Formula & System & Method & Remark & Vertical emission energy for radiative hole capture at charge state 0 [eV] & Vertical photoionisation energy for hole release from charge state +1 [eV] \\
\hline
baddeleyite-type hafnium(IV) oxide & vacancy-Zr pair (V_O–Zr_Hf), on the O site with 3 Hf neighbours at a mean 2.08 Å, net spin 1 μB at charge +1 and 0 μB at charge 0, in a metastable form at charge 0 & DD-r²SCAN & the host also self-traps holes; such values missed their lab check & 3.55 & 5.60 \\